TiN(001)/amorphous HfO₂/TiN(001) with an excess of 5.2 O atoms nm⁻², Hf atom (bonded to 6 O at 1.95 to 2.20 Å; bonded to the added O; 3.9 Å into the amorphous HfO2 from the electrode's outer plane) at interstitial O (4.3 Å into the amorphous HfO2 from the electrode's outer plane) in a stack; PBEsol ΔSCF on r²SCAN geometries (remark: atoms' shifts narrowly missed their lab check; one small model of the interface; the stack has a lower, rebuilt form; includes a wider rearrangement of the stack; atoms move off their sites; the oxide's binding energies are probably too high); difference of the Hf 4f binding energy from that of gaseous HfF4 (the solid's counted from the Fermi level, and the gas's from the vacuum level): -9.03 eV